Calculated properties

- a single Mo adatom on Cu(100) with Ag in a quarter of its top layer: transition-state theory on r²SCAN+rVV10 (remark: not checked against measurements; the search for paths was incomplete; the adatom is metastable, as it's lower once it enters or rearranges the surface; a saddle lies slightly off the traced path; the added element's arrangement is assumed) surface-diffusion hop rate per path, lowest-barrier direction, 25 °C 580000 s⁻¹, surface-diffusion hop rate per path, lowest-barrier direction, 100 °C 1.3e+07 s⁻¹, surface-diffusion hop rate per path, lowest-barrier direction, 250 °C 4.8e+08 s⁻¹, surface-diffusion hop rate per path, lowest-barrier direction, 400 °C 3.5e+09 s⁻¹